First-principles data

According to r2SCAN+rVV10, a shorted capacitor of polar (Pca21) Hf0.5Zr0.5O2 (001) between Ti-ended TiN(111) electrodes (8 cation planes thick, ordered alloy, rock-salt TiN strained to fit the film, abrupt single-domain model, polarization counted from cubic fluorite, with 1/2 N added for each outermost cation at its top interface, at the top electrode) (remark: this method missed its lab check; a band edge is near the Fermi level in r2SCAN+rVV10, so carriers may spill into the film; includes any change in the interface's bonding) has a change in electron Schottky barrier height on polarization reversal (P away from minus toward the electrode) of 0.82 eV, a switching-induced shift of the electron injection barrier, extrapolated to a thick film (P away from minus toward the electrode) of 0.97 eV and an effective charge-screening length l_eff of 0.079 angstrom.

According to RPBE on r2SCAN+rVV10 geometries, the Mo/o-Hf0.5Zr0.5O2/Mo stack in short circuit ((001)-oriented Pca2_1 film, (110)-oriented metal) (8 cation planes thick, ordered alloy, bcc Mo strained to fit the film, abrupt single-domain model, polarization counted from cubic fluorite, with 1/2 H added for each outermost cation at its top interface, at the bottom electrode) (remark: the same calculation in r2SCAN+rVV10 missed its lab check; includes any change in the interface's bonding) has a change in electron Schottky barrier height on polarization reversal (P away from minus toward the electrode) of 0.28 eV.

According to RPBE on r2SCAN+rVV10 geometries, a shorted capacitor of wurtzite AlN (0001) between NiSi2(110) electrodes (8 cation planes thick, fluorite-type NiSi2 strained to fit the film, abrupt single-domain model) (remark: the same calculation in r2SCAN+rVV10 missed its lab check; an electrode reconstructed; includes any change in the interface's bonding) has a change in electron Schottky barrier height on polarization reversal (P away from minus toward the electrode) of -0.62 eV.

According to TASK on r2SCAN+rVV10 geometries, a shorted capacitor of tetragonal (P4mm) PbTiO3 (001) between RuO2-ended SrRuO3(001) electrodes (9 cation planes thick, ending in PbO, cubic perovskite SrRuO3 strained to fit the film, abrupt single-domain model) (remark: the same calculation in r2SCAN+rVV10 missed its lab check; the film is so thin that its interfaces distort its middle; includes any change in the interface's bonding) has a change in electron Schottky barrier height on polarization reversal (P away from minus toward the electrode) of 0.67 eV.

According to r2SCAN+rVV10, a wurtzite AlN(0001) capacitor with short-circuited Ni(110) electrodes (8-cation-plane slab, fcc Ni epitaxially strained to the slab, atomically abrupt contacts, no domain walls) (remark: this method missed its lab check; includes any change in the interface's bonding) has a change in electron Schottky barrier height on polarization reversal (P away from minus toward the electrode) of 0.68 eV, a switching-induced shift of the electron injection barrier, extrapolated to a thick film (P away from minus toward the electrode) of 0.70 eV and an effective charge-screening length l_eff of 0.023 angstrom.

At the r2SCAN+rVV10 level, a metal–ferroelectric–metal stack (P4mm PbTiO3 (001) film, TiN (001) electrodes, short-circuited) (16 cation planes thick, ending in TiO2 below and PbO above, rock-salt TiN strained to fit the film, abrupt single-domain model, at the top electrode) (remark: this method missed its lab check; the electrode is strained by up to 8.1%; sensitive to the k-mesh; carriers spilled into the film in r2SCAN+rVV10, so barriers and fields reflect a pinned band edge, not the interface; includes any change in the interface's bonding) shows a change in electron Schottky barrier height on polarization reversal (P away from minus toward the electrode) of 0.10 eV, a switching-induced shift of the electron injection barrier, extrapolated to a thick film (P away from minus toward the electrode) of 0.11 eV and an effective charge-screening length l_eff of 0.005 angstrom.

According to RPBE on r2SCAN+rVV10 geometries, a shorted capacitor of wurtzite Al0.67Sc0.33N (0001) between Al(111) electrodes (8 cation planes thick, ordered alloy with zigzag chains of the rarer cation, fcc Al strained to fit the film, abrupt single-domain model, with 1/3 H added for each outermost cation at its top interface, at the bottom electrode) (remark: the same calculation in r2SCAN+rVV10 missed its lab check; an electrode reconstructed; includes any change in the interface's bonding) has a change in electron Schottky barrier height on polarization reversal (P away from minus toward the electrode) of -0.31 eV.

At the r2SCAN+rVV10 level, a wurtzite AlN(0001) capacitor with short-circuited V(110) electrodes (8 cation monolayers, single-domain state, abrupt contacts to body-centred cubic V strained onto the film) (remark: this method missed its lab check; includes any change in the interface's bonding) shows a change in electron Schottky barrier height on polarization reversal (P away from minus toward the electrode) of -1.14 eV, a switching-induced shift of the electron injection barrier, extrapolated to a thick film (P away from minus toward the electrode) of -1.09 eV and an effective charge-screening length l_eff of -0.036 angstrom.

At the r2SCAN+rVV10 level, a tetragonal P4mm KNbO3(001) ferroelectric capacitor with Al(001) electrodes under short-circuit boundary conditions (17 cation planes thick, ending in KO, fcc Al strained to fit the film, abrupt single-domain model) (remark: this method missed its lab check; an electrode reconstructed; sensitive to the k-mesh; carriers spilled into the film in r2SCAN+rVV10, so barriers and fields reflect a pinned band edge, not the interface; includes any change in the interface's bonding) shows a change in electron Schottky barrier height on polarization reversal (P away from minus toward the electrode) of 0.25 eV, a switching-induced shift of the electron injection barrier, extrapolated to a thick film (P away from minus toward the electrode) of 0.47 eV and an effective charge-screening length l_eff of 0.055 angstrom.

At the TASK on r2SCAN+rVV10 geometries level, the Pd/o-Hf0.5Zr0.5O2/Pd stack in short circuit ((001)-oriented Pca2_1 film, (111)-oriented metal) (8-cation-layer film, cation-ordered, fcc Pd electrodes strained to the film's lattice, monodomain, sharp interfaces, polarization referenced to the cubic fluorite phase) (remark: the same calculation in r2SCAN+rVV10 missed its lab check; the electrode is strained by up to 5.4%; includes any change in the interface's bonding) shows a change in electron Schottky barrier height on polarization reversal (P away from minus toward the electrode) of -0.37 eV.

At the spin-polarized r2SCAN+rVV10 on geometries relaxed without spin level, a shorted capacitor of polar (Pca21) ZrO2 (001) between Mo-ended MoN(0001) electrodes (8 cation planes thick, NiAs-type MoN strained to fit the film, abrupt single-domain model, polarization counted from cubic fluorite) (remark: the same calculation in r2SCAN+rVV10 missed its lab check; the electrode is strained by up to 7.6%; includes any change in the interface's bonding) shows a change in electron Schottky barrier height on polarization reversal (P away from minus toward the electrode) of -0.66 eV.

At the spin-polarized r2SCAN+rVV10 on geometries relaxed without spin level, a shorted BaTiO3 FeCAP (P4mm phase, (001) orientation) with VO2-terminated SrVO3(001) on both sides (17 cation layers, BaO-terminated, cubic perovskite SrVO3 strained to match the film, abrupt interfaces, single domain) (remark: the same calculation in r2SCAN+rVV10 missed its lab check; carriers spilled into the film in r2SCAN+rVV10, so barriers and fields reflect a pinned band edge, not the interface; includes any change in the interface's bonding) shows a change in electron Schottky barrier height on polarization reversal (P away from minus toward the electrode) of 0.75 eV.

According to PBEsol with a finer k-mesh on r2SCAN+rVV10 geometries, the short-circuited Pt/o-ZrO2/Pt heterostructure (polar Pca2_1 phase, all layers (111)-oriented) (6 cation layers thick, fcc Pt strained to match the film, abrupt interfaces, single domain, polarization referenced to cubic fluorite) (remark: the same calculation in r2SCAN+rVV10 missed its lab check; includes any change in the interface's bonding) has a change in electron Schottky barrier height on polarization reversal (P away from minus toward the electrode) of 0.07 eV.

At the LDA on r2SCAN+rVV10 geometries level, a wurtzite GaN(0001) capacitor with short-circuited Cu(111) electrodes (8-cation-plane slab, fcc Cu epitaxially strained to the slab, atomically abrupt contacts, no domain walls) (remark: the same calculation in r2SCAN+rVV10 missed its lab check; includes any change in the interface's bonding) shows a change in electron Schottky barrier height on polarization reversal (P away from minus toward the electrode) of -0.06 eV.

According to RPBE on r2SCAN+rVV10 geometries, a wurtzite AlN(0001) capacitor with short-circuited Al(111) electrodes (6-cation-plane slab, fcc Al epitaxially strained to the slab, atomically abrupt contacts, no domain walls) (remark: the same calculation in r2SCAN+rVV10 missed its lab check; the film is so thin that its interfaces distort its middle; an electrode reconstructed; includes any change in the interface's bonding) has a change in electron Schottky barrier height on polarization reversal (P away from minus toward the electrode) of -0.09 eV.

According to PBEsol with a finer k-mesh on r2SCAN+rVV10 geometries, the W/o-Hf0.5Zr0.5O2/W stack in short circuit ((001)-oriented Pca2_1 film, (110)-oriented metal) (8 cation planes thick, ordered alloy, bcc W strained to fit the film, abrupt single-domain model, polarization counted from cubic fluorite, with 1/6 O removed for each outermost cation at its top interface, at the bottom electrode) (remark: the same calculation in r2SCAN+rVV10 missed its lab check; includes any change in the interface's bonding) has a change in electron Schottky barrier height on polarization reversal (P away from minus toward the electrode) of -0.25 eV.